Simulation summary

TaPb2LaO6 in I4/m, under an applied pressure of 6 GPa; rev-vdW-DF2; calculated band-gap energy: 1.52 eV
Cu3Li3P2S8 in P1; PET-OMat-S (machine-learned potential); arithmetic mean of the Voigt and Reuss shear moduli: 23.43 GPa; E_VRH: 60.98 GPa; Poisson's ratio (Hill): 0.301; longitudinal wave velocity of the polycrystalline aggregate: 5.273 km/s; transverse acoustic velocity v_T in polycrystalline form: 2.813 km/s; Debye temperature (elastic): 353.3 K